DFT results

Compound; Theory; Interatomic distance R(Pt-H) of the newly created bond in the first product [Å]; Mayer bond order of the new Pt-H bond in the first product; Hirshfeld atomic charge of platinum in product 1 [e]; Interatomic distance R(H-C) of the newly created bond in the second product [Å]; Mayer bond index for the H-C bond formed in the second product
gas-phase protolysis PtH(MeCp)(CH3)2 + H2 → PtH2(MeCp)(CH3) + CH4; ωB97X-D3(BJ); 1.55; 0.87; 0.34; 1.10; 1.00